Computed values

With r2SCAN+rVV10, we obtain for OsRuK$_{2}$O$_{6}$ (No. 146) a largest atomic moment of 1.26 μB and a magnetisation of 0.00 T.
With HSE06 hybrid DFT, we obtain for BeSrK$_{2}$I$_{4}$Br$_{2}$ (No. 15) a calculated band gap of 4.72 eV.